gaseous TiCl3(NCO)⁺, doublet, cation of: trichloro(isocyanato)titanium
functional: ωB97X-D3(BJ)
largest Cl–Ti–N bond angle: 109 deg